DFT results

[LDA] AsCuN2 (110) surface [I-42d], 6.4-Å-thick slab: γ_surf = 1.1 J m-2
[PET-MAD-S 1.6 (machine-learned potential)] B3Ir2 (100) surface [C2/m], 20.9-Å-thick slab: γ_surf = 1.4 J m-2
[LDA] NiPtSi2 (010) surface [Pmc21], 5.9-Å-thick slab (remark: doubtful: it includes the strain energy of another functional's geometry): γ_surf = 2.5 J m-2
[vdW-DF-C09] AlCaLaO4 (100) surface [I4mm], 5.6-Å-thick slab (remark: doubtful: it includes the strain energy of another functional's geometry): γ_surf = 1.8 J m-2
[WC] ClCsITl (110) surface [P4mm], 6.8-Å-thick slab (remark: doubtful: it includes the strain energy of another functional's geometry): γ_surf = 0.1 J m-2
[PBE] simple cubic Ge (111) surface, 4.6-Å-thick slab (remark: doubtful: it includes the strain energy of another functional's geometry): γ_surf = 0.6 J m-2 [measured: Ge (Fd-3m): surface energy = 1.06 J/m² ((111) face, near liquid nitrogen temperature)]
[PET-MAD-S 1.6 (machine-learned potential)] Sc2InGaN4 [P21/m], (010) surface, 7.9 Å film: γ_surf = 2.4 J m-2
[SevenNet-l3i5 (machine-learned potential)] CaHF [F-43m], (110) surface, 5.8 Å film: γ_surf = 0.5 J m-2
[MACE-MPA-0 (machine-learned potential)] AgAl2Cu (110) surface [P4mm], 8.0-Å-thick slab: γ_surf = 0.9 J m-2
[MACE-MPA-0 (machine-learned potential)] H6LiNaSi (110) surface [F-43m], 7.5-Å-thick slab: γ_surf = 0.4 J m-2
[PBE] rhombohedral Al4C3 (11-20) surface, 6.7-Å-thick slab: γ_surf = 1.8 J m-2
[optB88-vdW] δ-H2Ti (111) surface [Fm-3m], 7.7-Å-thick slab (remark: doubtful: it includes the strain energy of another functional's geometry): γ_surf = 1.5 J m-2
[PBE] dhcp Ag (0001) surface, 11.8-Å-thick slab: γ_surf = 0.8 J m-2 [measured: Ag (Fm-3m): mean surface energy = 1.14 J/m² (crystal-vapour)]
[SevenNet-l3i5 (machine-learned potential)] Pb4S3Se (11-20) surface [R-3m], 8.6-Å-thick slab: γ_surf = 0.2 J m-2
[PET-OMAD-S (machine-learned potential)] Br2Pb (100) surface [P42/mnm], 10.6-Å-thick slab: γ_surf = 0.2 J m-2
[PW91] CoFe2V (110) surface [P4/mmm], 8.1-Å-thick slab (remark: doubtful: it includes the strain energy of another functional's geometry): γ_surf = 2.4 J m-2
[PBEsol] VNbO4 [I41md], (110) surface, 7.0 Å film: γ_surf = 1.0 J m-2
[PBEsol] SnP [I4mm], (110) surface, 5.4 Å film: γ_surf = 0.5 J m-2
[PBEsol] AgHf2N3 (11-20) surface [R-3m], 6.5-Å-thick slab: γ_surf = 1.8 J m-2
[r2SCAN+rVV10] CrMoSi2 (001) surface [P21], 14.1-Å-thick slab (remark: doubtful: it includes the strain energy of another functional's geometry): γ_surf = 2.6 J m-2
[LDA] TiVCo2Si2 [P21/m], (010) surface, 5.4 Å film: γ_surf = 3.2 J m-2
[SevenNet-l3i5 (machine-learned potential)] rutile VO2 [P42/mnm], (100) surface, 9.1 Å film: γ_surf = 0.9 J m-2
[PET-OMAD-S+D3(BJ) (machine-learned potential)] Al3As3Ga2P2 (11-20) surface [R3m], 5.9-Å-thick slab: γ_surf = 1.1 J m-2
[PBE] W (110) surface, 4.5-Å-thick slab (remark: doubtful: it includes the strain energy of another functional's geometry): γ_surf = 3.2 J m-2 [measured: W (Im-3m): mean surface energy = 2.9 J/m² (crystal-vapour)]
[Stillinger-Weber (force field)] CdSeTeZn (11-20) surface [R3m], 6.6-Å-thick slab: γ_surf = 0.7 J m-2
[PBE+D4] As3In5Sb2 (100) surface [I-4m2], 8.9-Å-thick slab (remark: doubtful: it includes the strain energy of another functional's geometry): γ_surf = 0.6 J m-2
[revPBE] ScInN2 [P4/mmm], (110) surface, 9.1 Å film (remark: doubtful: it includes the strain energy of another functional's geometry): γ_surf = 0.7 J m-2
[PBE] Bi2GaIn (001) surface [P42/nmc], 4.9-Å-thick slab: γ_surf = 0.2 J m-2
[PBEsol] ZrO2 [P42/nmc], (100) surface, 3.6 Å film: γ_surf = 0.9 J m-2 [measured: ZrO2 (tetragonal, P42/nmc): mean surface energy = 0.9 J/m² (nanostructure, surface enthalpy, nanocrystalline samples, area from XRD crystallite size, oxide melt solution calorimetry)]
[PET-OMAD-S (machine-learned potential)] GeO4Si (100) surface [Pmn21], 7.0-Å-thick slab: γ_surf = 2.4 J m-2
[r²SCAN] AlCo2Ta (110) surface [P4/mmm], 3.9-Å-thick slab (remark: doubtful: it includes the strain energy of another functional's geometry): γ_surf = 2.4 J m-2
[PET-OMAD-S (machine-learned potential)] thortveitite-type Ge2In2O7 (110) surface [C2/m], 5.3-Å-thick slab: γ_surf = 1.0 J m-2